MgNiSb (space group Pnma) was studied in r²SCAN+rVV10, where its ρ_calc equals 6.25 g/cm^3, its formation energy with respect to competing phases equals 47 meV/atom, its cohesive energy equals 3.56 eV/atom and its DOS at E_F equals 0.41 per eV per atom. PON (space group I212121) (no spin) was studied in r2SCAN meta-GGA, where its ρ_calc equals 2.72 g/cm^3 and its cohesive energy equals 4.96 eV/atom. Na2RhAs (space group Cmcm) was studied in r2SCAN meta-GGA, where its ρ_calc equals 4.41 g/cm^3, its formation energy with respect to competing phases equals 167 meV/atom, its cohesive energy equals 2.95 eV/atom and its DOS at E_F equals 0.30 per eV per atom. Cr3WO8 (space group Cmmm) was studied in r²SCAN+U, where its ρ_calc equals 6.36 g/cm^3, its formation energy with respect to competing phases equals 5 meV/atom and its DOS at E_F equals 0.06 per eV per atom. LiMnGeF7 (space group P2) was studied in r²SCAN+rVV10, where its ρ_calc equals 3.97 g/cm^3, its formation energy with respect to competing phases equals 27 meV/atom and its cohesive energy equals 4.42 eV/atom. Within DFT-LDA, ZrCoAs (space group Pnma) is found to have a ρ_calc of 8.66 g/cm^3 and a DOS at E_F of 0.15 per eV per atom. ScRh3Zn4 (space group Cmcm) was studied in r2SCAN meta-GGA, where its ρ_calc equals 8.97 g/cm^3, its cohesive energy equals 3.82 eV/atom and its DOS at E_F equals 0.284 per eV per atom. MgSO3·5H2O (space group P1) (no spin) was studied in r²SCAN+rVV10, where its ρ_calc equals 2.02 g/cm^3 and its cohesive energy equals 3.86 eV/atom. BaPt3Ga4 (space group P4/mmm) (no spin) was studied in r2SCAN meta-GGA, where its ρ_calc equals 10.46 g/cm^3, its cohesive energy equals 4.57 eV/atom and its DOS at E_F equals 0.43 per eV per atom. Within r²SCAN+rVV10, cristobalite-like boron phosphate is found to have a ρ_calc of 2.85 g/cm^3, a formation energy with respect to competing phases of -182 meV/atom and a cohesive energy of 6.06 eV/atom. As measured, it has a density of 2.802 g/cm³ (high-cristobalite type, X-ray density). Within r²SCAN+U, Na2FeO3 (space group P-1) is found to have a ρ_calc of 3.84 g/cm^3. SrNi12B6 (space group R-3m) was studied in DFT (PBE), where its ρ_calc equals 7.19 g/cm^3, its formation energy with respect to competing phases equals -68 meV/atom, its cohesive energy equals 5.41 eV/atom and its DOS at E_F equals 0.50 per eV per atom.